DFT results

With HSE03, we obtain for TiNH (F-43m) (+4.5% shear deformation between [001] and [110]) a frequency of the lowest Γ-point optical mode (negative values denote imaginary frequencies) of 212.9 cm⁻¹.

With r²SCAN, we obtain for ordered Zr2Sn0.5Ge0.5 (Imma) a frequency of the lowest Γ-point optical mode (negative values denote imaginary frequencies) of 74.31 cm⁻¹.